Simulation summary

| crystal | symmetry | method | remark | magnetic moment [μB per atom] | measured |
|---|---|---|---|---|---|
| Fe$_2$Ir$_2$YZr | Imm2 | r2SCAN meta-GGA | - | 0.8 | - |
| MnZrNbN2 | P4/nmm | r2SCAN meta-GGA | - | 0.0 | - |
| Co$_3$Pd$_5$ | P4/mmm | r2SCAN meta-GGA | - | 1.0 | - |
| Fe$_5$Si$_3$ | I4/mcm | r2SCAN meta-GGA | - | 0.0 | Fe5Si3 (D8_8 (Mn5Si3 type), P63/mcm): saturation moment per atom = 0.606 μB (0 K) |
| Sn(SeO3)2 | P-3 | r2SCAN+U+rVV10 | - | 0.0 | - |
| Fr$_6$STe$_2$ | P-62m | r2SCAN+rVV10 | - | 0.0 | - |
| Ag$_5$S$_3$ | P-43m | r2SCAN+rVV10 | - | 0.0 | - |
| FRhS | P2/m | r2SCAN meta-GGA | - | 0.0 | - |
| BaNi(SeO3)2 | R-3 | r2SCAN+U | - | 0.0 | - |
| CsKCoH3 | P-1 | r2SCAN meta-GGA | the magnetic order is undecided | 0.0 | - |
| C$_2$Er$_2$Lu | R-3m | r2SCAN meta-GGA | 4f moments left out | 0.0 | - |
| Ge$_2$N$_5$TiZr | P2$_1$/m | r2SCAN meta-GGA | - | 0.0 | - |
| GaW | I4/mmm | r2SCAN meta-GGA | - | 0.0 | - |
| strontium carbide | P2 | r2SCAN meta-GGA | - | 0.0 | - |
| AlGe$_2$Ni | P-3m1 | r2SCAN meta-GGA | - | 0.0 | - |
| Sr2ThS4 | I-42d | r2SCAN+rVV10 | - | 0.0 | - |
| CMo$_3$Re$_2$ | P4$_1$32 | r2SCAN meta-GGA | - | 0.0 | - |
| EuNb$_2$V$_2$ | I4/mmm | r2SCAN meta-GGA | - | 0.0 | - |
| TiVZn$_6$ | Fm-3m | r2SCAN meta-GGA | - | 0.0 | - |
| MnRhO3 | P63/mmc | r2SCAN+U | the magnetic order is undecided | 0.3 | - |
| B$_4$HfMn | P6/mmm | r2SCAN meta-GGA | - | 0.0 | - |
| Ba$_2$CuTe$_3$ | P1 | r2SCAN meta-GGA | - | 0.0 | - |
| CoIn$_3$Ni | C222 | r2SCAN meta-GGA | the magnetic order is undecided | 0.3 | - |
| F$_2$Ru$_3$S$_5$ | Cmcm | r2SCAN+rVV10 | - | 0.0 | - |
| Ac2MgTiO6 | R-3 | r2SCAN meta-GGA | - | 0.0 | - |
| C$_2$Fe$_2$ScTh | P-4m2 | r2SCAN meta-GGA | - | 0.0 | - |
| BiCsMoSe$_5$ | P2$_1$ | r2SCAN meta-GGA | - | 0.0 | - |
| AlCrGeSe5 | P21/c | r2SCAN+rVV10 | - | 0.0 | - |
| Pd3InAs3 | Cm | r2SCAN+rVV10 | - | 0.0 | - |
| Cu$_4$O$_3$Sr | I-4 | r2SCAN meta-GGA | - | 0.0 | - |
| AlMo$_3$N$_5$ | C222$_1$ | r2SCAN meta-GGA | - | 0.0 | - |
| IrO$_5$W | Pmmm | r2SCAN+rVV10 | the magnetic order is undecided | 0.0 | - |